Calculations on the gas-phase dissociative electron attachment e⁻ + CoCp(PH3) → Co(PH3) + Cp⁻ with CCSD(T)//ωB97X-D3(BJ) (remark: not checked against measurements; some of this molecule's thresholds have a large triples correction; a ground state's spin is unsure) yield a thermodynamic threshold energy at 0 K of 2.63 eV.